{"formula": "Au2 Si1 Te3", "sg": "Cmc2_1", "xc": "SCAN+rVV10", "computed bandgap energy [eV]": 0.86}
{"formula": "AlB4N5", "sg": "Imm2", "xc": "DFT-PBEsol", "computed direct band gap [eV]": 3.095}
{"formula": "Y2Se3 (yttrium sesquiselenide)", "sg": "C2/c", "xc": "DFT-r2SCAN", "E_form [eV per atom]": -2.19}
{"formula": "Ag2 Ba1 Si2", "sg": "I4/mmm", "xc": "DFT-r2SCAN", "remark": "without LO-TO splitting", "highest-frequency Γ mode without LO–TO splitting [1/cm]": 359}
{"formula": "S1 Se1 Sn4 Te2", "sg": "R3m", "case": "at 3 gigapascals", "xc": "TASK", "remark": "doubtful: the gap is so narrow that the bands may be crossed or inverted", "computed direct band gap [eV]": 0.045}
{"formula": "Ba2RhVO6", "sg": "Fm-3m", "xc": "TASK", "remark": "doubtful", "average electron effective mass [mₑ]": 0.30}
{"formula": "Al5 Mn1", "sg": "P-62m", "case": "(0001) biaxial strain, ε = +1.5%", "xc": "PET-OMat-S (machine-learned potential)", "remark": "without LO-TO splitting", "highest-frequency Γ mode without LO–TO splitting [1/cm]": 400}
{"formula": "Ba2AlTaO6 (barium aluminum tantalate)", "sg": "Fm-3m", "case": "fixed Sr2AlTaO6 cell", "xc": "DFT-r2SCAN", "lowest optical-branch frequency at the BZ center (negative for an imaginary mode) [1/cm]": 157.2, "mean clamped-ion dielectric constant": 4.363, "n_avg (long-wavelength limit, mean over directions)": 2.089, "double refraction (n_e − n_o)": 0.000}
{"formula": "Ga1 Ge1 Sb1", "sg": "R-3m", "xc": "MACE-MPA-0 (machine-learned potential)", "bulk elastic modulus [GPa]": 49}
{"formula": "In2Ga3As4Sb", "sg": "R3m", "xc": "DFT-PBEsol", "E_form [eV per atom]": -0.17}
{"formula": "beta-TaNO", "xc": "DFT-r2SCAN", "E_form [eV per atom]": -2.20}
{"formula": "Ge1 Pt2 Si1 Ti2", "sg": "P-4m2", "xc": "DFT-PBEsol", "remark": "without LO-TO splitting", "highest-frequency Γ mode without LO–TO splitting [1/cm]": 340}
{"formula": "Co8 Pd1", "sg": "I4/mmm", "case": "(001) biaxial strain, ε = +3%", "xc": "HSEsol", "computed bandgap energy [eV]": 0.00}
{"formula": "LaRh2Zn2B", "sg": "P4/mmm", "xc": "DFT-PBEsol", "mean atomic volume [Å3/atom]": 16.0}
{"formula": "Cu4 S4 Se1 Si2 Te1", "sg": "Cm", "xc": "SCAN", "remark": "doubtful: it includes the strain energy of another functional's geometry", "E_form [eV per atom]": -0.43}
{"formula": "Au2 Br1 I1", "sg": "P-42_1m", "xc": "HSE06+D3(BJ)", "remark": "doubtful: it relaxed to a cell whose proportions differ from the given one's by over 8%", "computed bandgap energy [eV]": 2.67}